Simulation summary

- Zr$_{4}$TiAl$_{3}$ [No. 51]: r²SCAN avg. Bader charge (Zr) 0.63 e, avg. Bader charge (Ti) 0.40 e, avg. Bader charge (Al) -0.97 e
- Pd$_{2}$As$_{2}$O$_{7}$ [No. 15]: r²SCAN average Bader volume per Pd atom 17.4 Å3, average Bader volume per As atom 7.6 Å3, average Bader volume per O atom 14.1 Å3
- CaPtAgGa$_{2}$ [No. 129]: r²SCAN DOS at E$_{F}$ 0.48 per eV per atom
- MgHfPt [No. 62]: r²SCAN intraband plasma frequency 3.29 eV, root-mean-square Fermi velocity 4.28 ×10⁵ m/s, interconnect figure of merit ρλ 20.9 ×10⁻¹⁶ Ω m², minimum plasma frequency 3.02 eV, maximum Drude plasma frequency 3.47 eV, product of bulk resistivity and mean free path (ρ$_{0λ}$) along the optimal axis 18.8 ×10⁻¹⁶ Ω m²
- SrMn$_{2}$O$_{6}$ [No. 162]: r2SCAN+U avg. Bader charge (Sr) 1.71 e, avg. Bader charge (Mn) 2.06 e, avg. Bader charge (O) -0.97 e
- La$_{2}$Ni$_{4}$AuP$_{3}$ [No. 115]: r²SCAN DOS at E$_{F}$ with SOC 0.51 per eV per atom
- TaV$_{2}$Ga [No. 123]: r²SCAN CIELAB lightness 79, CIELAB a* -2, b* (CIELAB color) 5, CIELAB chroma 5
- Sc$_{8}$Ge$_{3}$SbTe$_{4}$ [No. 166]: r²SCAN shortest Sc–Ge bond length 2.74 Å, shortest Sc–Sb bond length 2.85 Å, shortest Sc–Te bond length 2.93 Å
- Ba8SrGa2 [C2/m]: r²SCAN avg. Bader charge (Ba) 0.60 e, avg. Bader charge (Sr) -0.52 e, avg. Bader charge (Ga) -2.15 e
- Ta$_{3}$H$_{2}$ [No. 12]: r²SCAN optical absorption per unit volume of a small spherical particle in water between 400 and 700 nm 13 μm²/μm³, optical absorption per unit volume of a small spherical particle in water between 700 and 1350 nm 5.1 μm²/μm³
- ZnGaSnSb3 [Imm2]: GW (G0W0@HSE06) computed band gap 0.3 eV
- BaAl$_{2}$Se$_{4}$ [No. 125]: r2SCAN+rVV10 m$_{e}$* (∥ ab) 0.53 m0, electron effective mass along [001] 0.33 m0